Simulation summary

Compound, Symmetry, System, Functional, Density of states within about 0.2 eV of the Fermi level [states/eV per atom], Energy relative to the unstrained cell [meV/atom], "Mean in-plane stress, positive in tension [GPa]"
In4NAs3, Amm2, -2.25% biaxial strain parallel to (001), HSEsol, 0.071, 6.331, -1.969